{"compound": "amorphous SiO2 with 4.1 OH per nm²", "system": "reaction O-H* + HfCl4 → O-HfCl3* + HCl at a full inhibitor layer of (dimethylamino)dimethyl(3,3,3-trifluoropropyl)silane (bound by SiMe2(C2H4CF3)(NMe2) + H* → SiC5H10F3* + C2H7N; 2.1 per nm²), 1.45 nm² cell, gas at 10 Pa", "method": "transition-state theory on HSE06-D3(BJ)//r2SCAN+rVV10", "remark": "not checked against measurements; one patch of a glass that a learned potential made; the slab has a lower form; with estimated vibrations", "log10 of the net rate per site in s⁻¹, ignoring competing reactions (150 °C)": -3.4, "log10 of the net rate per site in s⁻¹, ignoring competing reactions (250 °C)": -2.8, "log10 of the net rate per site in s⁻¹, ignoring competing reactions (350 °C)": -2.4}
{"compound": "clean W(110) surface", "system": "MoO2Br2 adsorbed, 1.13 nm² cell", "method": "transition-state theory on r2SCAN+rVV10", "remark": "a lower, reacted state exists", "Arrhenius activation energy of molecular desorption (250 °C) [eV]": 5.53, "log10 of the prefactor of molecular desorption in s⁻¹ (250 °C)": 18.4, "log10 of the rate constant of molecular desorption in s⁻¹ (150 °C)": -47.6, "log10 of the rate constant of molecular desorption in s⁻¹ (250 °C)": -34.9, "log10 of the rate constant of molecular desorption in s⁻¹ (350 °C)": -26.4, "log10 of the rate constant of molecular desorption in s⁻¹ (450 °C)": -20.2}
{"compound": "amorphous HfO₂ with 6.7 OH/nm²", "system": "reaction Hf(NMe2)4 → HfC8H24N4(H)* (in which the surface's O-H bond parts, with what it took from the surface in brackets; Hf(NMe2)4 = tetrakis(dimethylamido)hafnium) at a full inhibitor layer of dichlorodimethylsilane (bound by SiMe2Cl2 + H* → SiC2H6Cl* + HCl; 3.3 per nm²), 1.19 nm² cell", "method": "optB88-vdW//r2SCAN+rVV10", "remark": "not checked against measurements; one patch of a glass that a learned potential made", "transition-state energy (relative to the separated reactants) [eV]": -0.15, "activation barrier (from the adsorbed state) [eV]": 0.84, "reaction energy (from the separated reactants to the adsorbed products) [eV]": -0.72}
{"compound": "clean Cu(111) surface", "system": "(tert-butylimido)tris(dimethylamido)tantalum adsorbed on a full inhibitor layer of aniline (bound by aniline → C6H6N* + ½ H2; 5.4 per nm²), less one molecule per cell,, 1.48 nm² cell", "method": "rev-vdW-DF2//r2SCAN+rVV10", "remark": "not checked against measurements", "molecular adsorption energy (negative if bound) [eV]": -0.61}
{"compound": "bare TiN(100)", "system": "reaction Ru(EtCp)(NC4H4) → C11H12NRu* + H* (by C-H scission, on the surface's metal atoms; Ru(EtCp)(NC4H4) = (ethylcyclopentadienyl)(pyrrolyl)ruthenium) at a full inhibitor layer of acetylacetone (enol) (bound by Hacac → C5H7O2* + ½ H2; 3.4 per nm²), 1.78 nm² cell", "method": "optB88-vdW//r2SCAN+rVV10", "remark": "not checked against measurements; from a constrained structure, not a true saddle", "transition-state energy (relative to the separated reactants) [eV]": 4.32, "shift of the transition-state energy by the inhibitor (inhibited less uninhibited surface, each at its best site) [eV]": 4.90}
{"compound": "bare Ru(0001)", "system": "reaction Ru(EtCp)2 → C14H17Ru* + H* (by C-H scission; Ru(EtCp)2 = bis(ethylcyclopentadienyl)ruthenium) at a full inhibitor layer of (tert-butyl)(dimethylamino)dimethylsilane (bound by SiMe2(tBu)(NMe2) → SiC8H20N* + ½ H2; 1.9 per nm²), less one molecule per cell,, 1.57 nm² cell", "method": "optB88-vdW//r2SCAN+rVV10", "remark": "not checked against measurements; the inhibitors move aside, over an unknown barrier", "reaction energy (from the separated reactants to the adsorbed products) [eV]": -1.90}
{"compound": "Si(110), with one H on each top Si atom", "system": "reaction Si-H* + HfCp(NMe2)3 → Si-Hf(C5H5)(NMe2)2* + HNMe2 (HfCp(NMe2)3 = (cyclopentadienyl)tris(dimethylamido)hafnium), 1.25 nm² cell", "method": "r2SCAN+rVV10", "lower bound on the transition state's imaginary frequency [cm-1]": 994, "zero-point correction to the transition-state energy (relative to the separated reactants) [eV]": 0.02}
{"compound": "amorphous Al2O3 with 7.2 OH per nm²", "system": "MoCl5 adsorbed on a full inhibitor layer of octylphosphonic acid (bound by OctPO3H2 → OctPO3H2*; 4.5 per nm²), 1.11 nm² cell, gas at 10 Pa", "method": "transition-state theory on optB88-vdW//r2SCAN+rVV10", "remark": "not checked against measurements; one patch of a glass that a learned potential made; the reference layer relaxed to a lower form; the slab has a lower form; with estimated vibrations", "log10 of the equilibrium fractional coverage by the intact molecule, ignoring reactions (400 °C)": -8.9}